Q: What does GGA-PBEsol give for MgGeN2 (R-3m)?
A: The bulk modulus is 198 GPa.